{"compound": "Al4As4InSb", "space_group": "I-4m2", "method": "HSE06", "calculated smallest direct gap [eV]": 1.623, "median energy of the optical transitions [eV]": 4.756}